Computed values

r²SCAN predicts that a substitutional nitrogen impurity at the oxygen site in trigonal ZrCaTeO₆ in P312 (1-in-18 replacement) has a net spin moment of the cell of 1 μB and a largest spin moment on one atom of 0.720 μB. HISS gives Co substituting for Cu in CuO in P42/mmc (1 in 16) a net spin moment of the cell of 2 μB and a largest spin moment on one atom of 2.553 μB. r2SCAN+D4 gives a substitutional silicon impurity at the arsenic site (site 3 of 3) in orthorhombic AlIn₆PAs₆ in Imm2 (1-in-12 replacement) (remark: doubtful) a net spin moment of the cell of 0.408 μB and a largest spin moment on one atom of 0.065 μB. N12 predicts that a neutral Ga interstitial in CsSnGaF6 in P1 (27-atom cell) has a net spin moment of the cell of 1 μB and a largest spin moment on one atom of 0.239 μB. r²SCAN predicts that a substitutional selenium impurity at the sulfur site in rhombohedral CeCsS₂ in R3̄m (1-in-14 replacement) has a net spin moment of the cell of 7 μB and a largest spin moment on one atom of 0.982 μB. r²SCAN predicts that a substitutional selenium impurity at the chlorine site in trigonal SrH₁₂O₆Cl₂ in P321 (1-in-4 replacement) has a net spin moment of the cell of 1 μB and a largest spin moment on one atom of 0.515 μB. r²SCAN predicts that a neutral interstitial hydrogen atom in monoclinic Bi₂Ba₄O in P2₁/m (28-atom supercell) (remark: doubtful) has a net spin moment of the cell of 0.330 μB and a largest spin moment on one atom of 0.078 μB. v2-sregTM predicts that K substituting for W (5-fold site) in La2W2O9 in P-1 (1 in 4) has a net spin moment of the cell of 5 μB and a largest spin moment on one atom of 0.939 μB.